Calculated properties

Pd5In intermetallic (R32), Ag(Pd) (next to 2 In and 10 Pd), 1 in 20 by PBEsol -> ΔE_sub 0.1 eV
Mg2ZrIr3 (P2/m), Ti substituting for Zr, 1 in 8 by r2SCAN -> ΔE_sub 0.0 eV
strontium titanium aluminum oxide Sr2TiAlO6 (Fm-3m), La(Sr), 1 in 8 by optB86b-vdW (remark: doubtful: it includes the strain energy of another functional's geometry) -> ΔE_sub -3.4 eV
cesium zinc phosphide CsZn4P3 (P4/mmm), Ge(P) (8-fold site), 1 in 12 by MS-B86bl (remark: doubtful: it includes the strain energy of another functional's geometry) -> ΔE_sub 0.8 eV
calcium copper platinum germanide Ca2Cu4PtGe3 (C222), Si(Ge) (4-fold site), 1 in 9 by PET-OMat-S (machine-learned potential) -> ΔE_sub -0.1 eV
β-B3Si, N(B) (site 4 of 4), 1 in 24 by LDA (remark: doubtful: it includes the strain energy of another functional's geometry) -> ΔE_sub 2.6 eV
Cs3SbTe3 (R3m), Zn(Sb), 1 in 4 by PBEsol -> ΔE_sub 0.5 eV
Th3P4-type zirconium(IV) nitride, Mn(Zr), 1 in 12 by r2SCAN -> ΔE_sub 4.8 eV